Simulation summary

an O vacancy near the interface of amorphous La2O3 on amorphous HfO2, 5.7 Å into the amorphous La2O3 from interface 1, at a site bonded to 4 La; r2SCAN (remark: one site in one model; shallow levels aren't counted; the defect moves or rebonds away from this site; a charge that is stable in HSE06 wasn't tried in r2SCAN; a lower structure may be missing); stable charge state at the VBM of amorphous La2O3: 2 e; stable charge state at the CBM of amorphous La2O3: 0.00 e